hybrid DFT (HSE06) run on Ba2CoB2O6 in C2/m, (100) surface, 12.5 Å film (remark: not the ground state) finished: largest local magnetic moment (spin contribution) = 2.721 μB
DFT (PBEsol) run on HfZrVS6, sheet finished: largest local magnetic moment (spin contribution) = 0.928 μB
r²SCAN+rVV10 run on Al1 Fe1 Ni1 Ti1 in F4̄3m, neutral V(Ni), 32-atom supercell (remark: doubtful: the cell, or its vacuum, may be too small for this result) finished: largest local magnetic moment (spin contribution) = 1.392 μB
HSE12 run on F6 Ni1 Pd1 in R3̄, (101̄0) facet, thickness t = 4.3 Å (remark: doubtful: the run may have ended in a false, metastable or unconverged electronic or spin state) finished: largest local magnetic moment (spin contribution) = 2.370 μB
HISS run on EuI2 in Pnma, (100) surface, 12.1 Å film finished: largest local magnetic moment (spin contribution) = 6.985 μB
r²SCAN+rVV10 run on Ca2 Cr1 O7 P1 in Cm finished: largest local magnetic moment (spin contribution) = 0.805 μB
hybrid DFT (HSE06) run on Bi1 Br1 Se1, neutral Bi(Br) in a sheet, 36-atom supercell (remark: doubtful: differences from other cells or methods may come from unequal k-meshes, smearings or other settings) finished: largest local magnetic moment (spin contribution) = 0.985 μB
SOGGA11 run on Cl1 O1 Tb1 in P4/nmm finished: largest local magnetic moment (spin contribution) = 5.794 μB